First-principles data

Calculations on an O vacancy holding two H (charge 0) in amorphous In-Zn-O with In:Zn = 1:3 with DFT-r2SCAN (remark: not checked against measurements; a learned potential made the glass; with the core hole its sign may differ; some sites include a lasting rearrangement of the glass) yield an initial-state O 1s binding-energy shift (averaged over the O within 4 Å of the defect, relative to the same atoms without it, mean over 7 sites) of -0.01 eV, an initial-state O 1s binding-energy shift (averaged over the O within 4 Å of the defect, relative to the same atoms without it, lowest of 7 sites) of -0.07 eV, an initial-state O 1s binding-energy shift (averaged over the O within 4 Å of the defect, relative to the same atoms without it, highest of 7 sites) of 0.03 eV and a scatter (1σ) of the initial-state O 1s binding-energy shift (among 7 sites, each averaged over the O within 4 Å of the defect, relative to the same atoms without it) of 0.03 eV.
With harmonic transition-state theory on RPBE//rev-vdW-DF2, we obtain for Ta(CH3)3Cl2(ads) → Ta(CH3)2Cl2(ads) + CH3(ads) on TaSi2(10-12) (Si termination, Cl precoverage 7.9 nm⁻²) (slab area 1.53 × 10⁻¹⁴ cm² per cell) (remark: the surface itself rearranges; counts from the reactant's rearranged layer; the top may be too high, as its layer is in a higher form than the reactant's; may include a further rebuilding of the surface; DFT didn't follow the whole path; may be too fast, as any rise to the separated fragments isn't counted) a log10 of the reaction probability per collision from the gas (300 °C, if the layer doesn't block it) of -22.0.
With r2SCAN on HSE06 geometries, we obtain for S on O's site next to Zr on Si's site in α-quartz SiO2 in P3221 (charge +3, spin 1/2, about C1 symmetry, nucleus: O with 2 Si at 1.62 to 1.63 Å, 2.77 Å from the atom with the most spin) a quadrupole coupling eQVzz/h of ¹⁷O of -5.00 MHz and a net spin on the atom (in its Voronoi cell) of 0.045 electrons.
Calculations on a pair made of In replacing Ga and an O self-interstitial in β-gallia (q = -2, sites: O (3 Ga at 1.84–1.94 Å) and Ga (6 O at 1.94–2.07 Å)) with DFT-r2SCAN (remark: such values missed their lab check, which had only other elements) yield an initial-state Ga 2p binding-energy shift from the perfect crystal (one atom 1.9 Å from the defect's centre) of -0.95 eV, an initial-state Ga 2p binding-energy shift from the perfect crystal (one atom 2.4 Å from the defect's centre) of -0.64 eV, an initial-state Ga 2p binding-energy shift from the perfect crystal (one atom 2.9 Å from the defect's centre) of -1.12 eV and an initial-state Ga 2p binding-energy shift from the perfect crystal (one atom 3.0 Å from the defect's centre) of -0.96 eV.
With DFT-PBEsol, we obtain for polar o-Hf0.75Zr0.25O2 with 3.12% of the cations replaced by Ti (no applied stress, one quasirandom Hf23Zr8TiO64 supercell, single-domain homogeneous reversal by way of the T phase (P4_2/nmc)) (remark: the same calculation in r2SCAN+rVV10 missed its lab check; real films switch at far lower fields) an intrinsic coercive field from the path's steepest slope (forward) of 15.0 MV/cm and an intrinsic coercive field from the path's steepest slope (backward) of 14.9 MV/cm.
With ωB97M-V/SMD//B3LYP-D4, we obtain for the Si-Si oxidation step for SiGe in aqueous H2O2 (cluster model: SiF3-Si(SiH3)2GeH3) (3 more waters included explicitly, 1 mol dm⁻³ etchant, oxidation proceeds stepwise) (remark: this method missed its lab check; the change with temperature is unreliable) a Gibbs energy barrier at 80 °C (largest rise from the reactants or any minimum reached first) of 70.0 kJ/mol and a log10 of the Eyring rate per bond in s⁻¹ (80 °C, 1 mol/L of etchant) of 2.5.
Calculations on a pair made of a substitutional Se atom and an interstitial O atom in Si (elemental silicon) (global-minimum configuration found for each charge state) with DFT-HSE06 yield a lowest principal value of the elastic dipole (positive if it expands the crystal) (charge 0) of 5.4 eV, a middle principal value of the elastic dipole (positive if it expands the crystal) (charge 0) of 6.5 eV and a highest principal value of the elastic dipole (positive if it expands the crystal) (charge 0) of 15.5 eV.
Calculations on interstitial B in Nb in Im-3m (most stable site, B next to 6 Nb, B taken from α-rhombohedral B) with PBEsol on rescaled r2SCAN geometries (remark: the same calculation in r2SCAN missed its lab check on heats of solution) yield a solution energy (without zero-point energy) of 0.16 eV.